Crystal; Theory; Remark; Result
GaRu gate electrode on a-ZrO₂; r2SCAN with HSE06 band edges; "a learned potential made the glass; doubtful"; hole injection barrier 3.86 eV
amorphous AlYO3 on 4H-SiC; r2SCAN with hybrid band edges; a learned potential made the glass; valence band discontinuity (barrier for holes) 2.58 eV
PdTi on amorphous ZrO2; r2SCAN with HSE06 band edges; "a learned potential made the glass; doubtful"; hole injection barrier 4.05 eV
amorphous Ta0.7Si0.3O2.35 on GaN; r2SCAN with hybrid band edges; a learned potential made the glass; valence band discontinuity (barrier for holes) 1.58 eV